DFT results

formula & symmetry & system & method & remark & result & observed \\
\hline
MgCd3Se3Te & P3m1 & Br substituting for Se (site 3 of 3), 1 in 12 & HSE06 & - & calculated width of the largest electronic gap close to EF 0.938 eV; calculated HOMO-LUMO energy gap ΔEHL 0.000 eV & - \\
Nb4AlGeC2 & P-6m2 & (11-20) surface, 4.7 Å film & r²SCAN & - & electron work function 3.88 eV & - \\
Al₂Co₃Mn & P4/mmm, No. 123 & - & PBEsol & without LO-TO splitting & ω_max(Γ) 387 cm⁻¹ & - \\
Bi₂HgSn₂ & P-1, No. 2 & (100) surface plane, 8.8 Å thick layer & optB86b-vdW & doubtful: it includes the strain energy of another functional's geometry & surface energy γ 0.46 J/m2 & - \\
TiLu₂O₅ & Cmcm, No. 63 & (001) surface plane, 5.1 Å thick layer & r²SCAN & - & surface energy γ 1.62 J/m2 & - \\
Pd₅Fe₃ & P4/mmm, No. 123 & (110) surface plane, 9.6 Å thick layer & PBEsol & - & electron work function 4.83 eV & - \\
Zn₄Cu₂Y₃ & - & (001)-oriented film, roughly 8 angstroms thick, using the ordered phase's crystallographic axes, outermost yttrium atoms replaced by lanthanum & HSE12s & - & calculated E_gap 0.00 eV & - \\
Ni₃Pt₄Co₂ & C2/m, No. 12 & (001) surface plane, 12.8 Å thick layer & PBEsol & - & electronic DOS in a window of about ±0.2 eV centered on the Fermi energy 1.207 states/eV per atom; spin polarisation near the Fermi level -60.34 %; maximum spin magnetic moment on a single atom 1.984 Bohr magnetons & - \\
Al₂ZnY₃ & P4/mmm, No. 123 & aluminum-site nickel, 1 out of 8 & PBEsol & - & substitution energy E_sub 0.56 eV & - \\
TeO2 & Fdd2 & (010) surface, 13.2 Å film & HSEsol+SOC & - & ionization potential 6.81 eV & - \\
L12 NiFe₃ & Pm-3m, No. 221 & (111) surface plane, 6.0 Å thick layer & PBEsol & - & electronic DOS in a window of about ±0.2 eV centered on the Fermi energy 1.175 states/eV per atom; spin polarisation near the Fermi level -54.68 %; maximum spin magnetic moment on a single atom 2.605 Bohr magnetons & - \\
RuV₁₁ & C2/m, No. 12 & vanadium-site manganese (site 1 of 5), 1 out of 22 & PBEsol & - & lattice constant a 7.210 Å; cell parameter along the b axis 12.49 Å; c-axis lattice parameter 4.170 Å; avg. dopant–NN distance (8 neighbors) 2.514 Å; relative change in mean atomic volume -1.050 % & - \\
Pt₃MnSb₈ & R-3, No. 148 & neutral interstitial hydrogen atom, 24-atom cell, chemical potentials of the pure elements & PET-OMat-S (machine-learned potential) & not the ground state & E_form 0.26 eV & - \\
Ba₂GeO₄ & P2₁/m, No. 11 & - & PBEsol & doubtful & orientationally averaged effective hole mass (harmonic average) 2.484 m_0 & - \\
delafossite CuInO2 & R-3m & Ni substituting for In, 1 in 7 & r²SCAN & - & lattice constant a 3.261 Å; c-axis lattice parameter 17.38 Å; avg. dopant–NN distance (6 neighbors) 2.088 Å; relative change in mean atomic volume -3.066 % & - \\
CrMoV₂ & Fm-3m, No. 225 & neutral antisite vanadium on the molybdenum sublattice, 32-atom cell, chemical potentials of the pure elements & LDA & doubtful: it includes the strain energy of another functional's geometry & E_form 0.31 eV & - \\
ordered CuIn₀.₅Al₀.₅Te₂ & I-42m, No. 121 & - & PET-OMAD-S (machine-learned potential) & - & Voigt–Reuss–Hill shear modulus 20.46 GPa; Hill-averaged Young's modulus 54.22 GPa; elastic tensor component C11 68.38 GPa; elastic tensor component C12 43.99 GPa; elastic tensor component C13 43.13 GPa; elastic tensor component C33 67.85 GPa & - \\
PdZr₆Se₂ & - & (10-10)-oriented film, roughly 13 angstroms thick, using the ordered phase's crystallographic axes, outermost zirconium atoms replaced by tin & PBEsol & - & electronic DOS in a window of about ±0.2 eV centered on the Fermi energy 0.604 states/eV per atom & - \\
PbSrTe₂ & P-31m, No. 162 & - & HSE06 & - & mixing enthalpy with respect to P63/mmc SrTe and P63/mmc PbTe 1.720 meV atom⁻¹ & - \\
ScGe & - & (001)-oriented film, thickness t ≈ 10 Å & PBEsol & - & electronic DOS in a window of about ±0.2 eV centered on the Fermi energy 0.767 states/eV per atom & - \\
BiLa₃O & R-3m, No. 166 & oxygen-site fluorine, 1 out of 7 & BLYP & - & electronic DOS in a window of about ±0.4 eV centered on the Fermi energy 1.117 states/eV per atom & - \\
Ga₂Zn₂LaCa₂ & R-3m, No. 166 & (11-20) surface plane, 6.6 Å thick layer & r2SCAN+D3(BJ) & - & electron work function 3.51 eV & - \\
W₂B & I4/mcm, No. 140 & tungsten-site lead, with 6.25% lead & PBEsol & - & electronic DOS in a window of about ±0.4 eV centered on the Fermi energy 0.507 states/eV per atom & - \\
NiMn₂O₈ & - & manganese-site iron in a sheet, 1 out of 6 & r2SCAN+rVV10 & - & total magnetic moment per cell 7 Bohr magnetons; maximum spin magnetic moment on a single atom 1.407 Bohr magnetons & - \\
RhKTe₂ & R3m, No. 160 & (11-20) surface plane, 10.2 Å thick layer & MVS & - & conduction band minimum below the vacuum level 3.54 eV & - \\
ordered Mg₀.₅Zn₀.₅O & P2/m, No. 10 & - & DD-r2SCANH & - & calculated width of the largest electronic gap close to EF 5.359 eV; calculated HOMO-LUMO energy gap ΔEHL 5.359 eV & Mg0.5Zn0.5O (alloy): band gap = 4.5 eV (film, metastable solid solution) \\
4H-SnS2 & P63mc & Rh substituting for Sn, 1 in 8 & HSE06 & doubtful: it includes the strain energy of another functional's geometry & substitution energy E_sub 0.48 eV & - \\
Sc₂SbSe & Pnma, No. 62 & antimony-site molybdenum, 1 out of 8 & SG4 & doubtful: it includes the strain energy of another functional's geometry & substitution energy E_sub 4.67 eV & - \\
In₅Ti₂Zr & I4/mmm, No. 139 & (100) surface plane, 8.5 Å thick layer & HSEsol & - & calculated E_gap 0.00 eV & - \\
LaZrNO2 & Pnma & neutral N interstitial, 40-atom cell, from the pure elements & PBEsol & - & E_form 1.17 eV & - \\
Ta5TiC5Si & Cm & - & PBEsol+DMFT & - & largest long-lived d-shell local moment in the paramagnetic state 0.054 Bohr magnetons; max. d-shell μ_inst 1.523 Bohr magnetons & - \\
Y2Co3Ge & P63/mmc & neutral Co-on-Ge antisite, 36-atom cell, from the pure elements & MACE-MPA-0 (machine-learned potential) & - & E_form 1.44 eV & - \\